Computed values

Formula, Space group, Theory, Remark, E_f [eV per atom]
NaAgGeS₃, P2₁, rSCAN, doubtful: it includes the strain energy of another functional's geometry, -0.64
Y₄Al₂SnPbSi₄, P1̄, AM05, -, -0.55
BaEuTi₂O₆ (barium europium titanium oxide), I4̄2m, DFT (LDA), -, -3.53
BaSrSi2N4, Cmc21, DFT-PBEsol, -, -1.30
LiGaAsI, R3m, DFT (LDA), doubtful: it includes the strain energy of another functional's geometry, -0.71
ScAlO₃ (scandium aluminum oxide), R3c, DFT-PBE, -, -3.21
NbSi₂C₃, P3m1, MACE-MPA-0 (machine-learned potential), -, -0.05
Sn2PbGeSi4O16, Cm, DFT-PBE, doubtful: it includes the strain energy of another functional's geometry, -1.83